Simulation summary

W2Sn2S3Se5 (P3m1), at 8 GPa by PBE+D3(BJ) => V/N 18.8 A^3/atom
TaNbP2 (C2, no. 5), +1% biaxial strain in the (010) plane by PET-OMat-S (machine-learned potential) => V/N 16.2 A^3/atom